r2SCAN meta-GGA predicts that scandium zirconium nitride (ScZrN₂) [P4/mmm] has a net magnetization of 0.00 μB per atom.